Simulation summary

Q: What does DFT (r2SCAN) give for Ga<sub>2</sub>AuPdMg<sub>2</sub>Li<sub>2</sub> (#115)?
A: The reflectivity at 450 nm is 25 %, the reflectivity at 550 nm is 71 %, the reflectivity at 633 nm is 86 % and the reflectivity at 650 nm is 87 %.